anatase TiO$_2$, +2.25% [001]/[100] shear strain
functional: optB88-vdW
hole conductivity effective mass (directional harmonic mean): 1.474 m_0
total energy per atom referenced to zero strain: 0.864 meV per atom
shear stress: 1.061 GPa
lab value: unstrained TiO2 (anatase, I41/amd): hole mass 0.8 m_e (298 K)

ZrSnS2Se2 (P3m1), +1.2% biaxial strain in the (0001) plane
functional: GLLB-SC
hole conductivity effective mass (directional harmonic mean): 0.803 m_0

In$_4$Al$_3$N$_7$ (R3m, no. 160)
functional: DFT (r2SCAN)
hole conductivity effective mass (directional harmonic mean): 0.688 m_0

CdScPS (R3m)
functional: DFT (PBEsol)
hole conductivity effective mass (directional harmonic mean): 1.688 m_0
G$_H$: 11.73 GPa
Young's modulus (Voigt–Reuss–Hill average): 33.14 GPa
elastic modulus C$_{11}$: 80.07 GPa
elastic modulus C$_{12}$: 52.65 GPa

La2PbI2 (R-3m), +1% biaxial strain in the (001) plane, other dimensions held
functional: r²SCAN+D3(BJ)
hole conductivity effective mass (directional harmonic mean): 0.672 m_0
median of the energy distribution of optical transitions: 2.105 eV
total energy per atom referenced to zero strain: 1.626 meV per atom
average of the two in-plane principal stresses (tension taken as positive): 0.645 GPa

cinnabar-type HgSe, +1.2% [11-20]/[1-100] shear strain
functional: r²SCAN+rVV10
hole conductivity effective mass (directional harmonic mean): 1.120 m_0
median of the energy distribution of optical transitions: 3.695 eV
total energy per atom referenced to zero strain: 0.179 meV per atom
shear stress: 0.182 GPa
lab value: unstrained HgSe (zinc blende, F-43m): hole mass 0.78 m_e

LiLa$_2$AuO$_2$S$_2$ (P-4m2, no. 115)
functional: DFT (r2SCAN)
hole conductivity effective mass (directional harmonic mean): 0.679 m_0

Ag$_5$S$_2$Cl (C2/m, no. 12)
functional: mTASK
hole conductivity effective mass (directional harmonic mean): 0.927 m_0

Ca$_2$Pb$_3$O$_8$ (C2/m, no. 12)
functional: DFT (PBEsol)
remark: doubtful
hole conductivity effective mass (directional harmonic mean): 4.881 m_0

C$_{10}$H$_6$Se$_2$ (P-1, no. 2), at a pressure of 0.5 GPa
functional: rVV10
hole conductivity effective mass (directional harmonic mean): 1.737 m_0

SeS (C2, no. 5)
functional: r²SCAN+D4
hole conductivity effective mass (directional harmonic mean): 0.895 m_0

Na$_2$PbMnP$_2$O$_8$ (P-3m1, no. 164)
functional: HLE16
remark: doubtful
hole conductivity effective mass (directional harmonic mean): 2.145 m_0

Al6TeO12 (R-3)
functional: DFT (PBEsol)
hole conductivity effective mass (directional harmonic mean): 1.101 m_0

C$_{14}$H$_{16}$Cl$_2$N$_2$O$_6$ (P-1, no. 2)
functional: r²SCAN+D4
remark: doubtful
hole conductivity effective mass (directional harmonic mean): 5.598 m_0

lithium niobate-type MgTiO$_3$, under biaxial strain of -1% in the (0001) plane
functional: AM05
hole conductivity effective mass (directional harmonic mean): 1.790 m_0

Pb$_3$O$_4$ (Pbam, no. 55), +1% axial strain in the [100] direction
functional: DFT (r2SCAN)
hole conductivity effective mass (directional harmonic mean): 0.584 m_0
total energy per atom referenced to zero strain: 0.257 meV per atom
stress along the uniaxial loading direction (positive for tension): 0.467 GPa

Mg2GeO4 (Cmc21)
functional: DFT (PBEsol)
hole conductivity effective mass (directional harmonic mean): 1.712 m_0

H3PO4 (Cm), at 4 GPa
functional: DFT-LDA
hole conductivity effective mass (directional harmonic mean): 2.219 m_0

ordered In$_{0.2}$Ga$_{0.2}$Al$_{0.6}$Sb (Cm, no. 8), under biaxial strain of -0.8% in the (001) plane
functional: DFT (r2SCAN)
hole conductivity effective mass (directional harmonic mean): 0.160 m_0
total energy per atom referenced to zero strain: 1.116 meV per atom
average of the two in-plane principal stresses (tension taken as positive): -0.728 GPa

BaZn2Si2O7 (Cmcm), +4.5% shear strain between [100] and [001]
functional: DFT (PBEsol)
hole conductivity effective mass (directional harmonic mean): 2.527 m_0
median of the energy distribution of optical transitions: 10.78 eV
total energy per atom referenced to zero strain: 4.454 meV per atom
shear stress: 2.249 GPa

Ga$_2$Te$_5$ (C2/c, no. 15)
functional: r²SCAN+rVV10
hole conductivity effective mass (directional harmonic mean): 0.327 m_0

Pb$_5$Se$_2$I$_6$ (C2/m, no. 12), lattice fixed to that of Pb$_5$S$_2$I$_6$
functional: SCAN
remark: doubtful
hole conductivity effective mass (directional harmonic mean): 0.659 m_0

cubic double perovskite Ba$_2$YNbO$_6$, under biaxial strain of +2.4% in the (001) plane
functional: DFT (r2SCAN)
remark: doubtful
hole conductivity effective mass (directional harmonic mean): 1.506 m_0

Na$_2$ZnSiTe$_4$ (I-4, no. 82)
functional: DFT (r2SCAN)
hole conductivity effective mass (directional harmonic mean): 0.451 m_0

LiTiNO (Pmmn, no. 59)
functional: DFT (r2SCAN)
hole conductivity effective mass (directional harmonic mean): 0.374 m_0

ordered CdHf$_{0.5}$Ti$_{0.5}$O$_3$ (R3, no. 146)
functional: mBJ
remark: doubtful
hole conductivity effective mass (directional harmonic mean): 2.268 m_0

K$_2$CdTiO$_4$ (I-4, no. 82), +3.38% [001]/[110] shear strain
functional: mBEEF
remark: doubtful
hole conductivity effective mass (directional harmonic mean): 5.282 m_0

RbSbF$_4$ (C2, no. 5)
functional: mBJ
remark: doubtful
hole conductivity effective mass (directional harmonic mean): 4.913 m_0

SnB$_2$ZrO$_6$ (R-3, no. 148)
functional: DFT (r2SCAN)
hole conductivity effective mass (directional harmonic mean): 1.357 m_0

Ga4Al2P3As3 (Pm), +3.6% uniaxial strain along [100]
functional: PBEsol+D3(BJ)
hole conductivity effective mass (directional harmonic mean): 0.170 m_0

MgScInSiO$_6$ (R3, no. 146), lattice fixed to that of MgAlInSiO$_6$
functional: AM05
remark: doubtful
hole conductivity effective mass (directional harmonic mean): 2.951 m_0

LaWN$_3$ (C2/m, no. 12)
functional: DFT (r2SCAN)
hole conductivity effective mass (directional harmonic mean): 0.695 m_0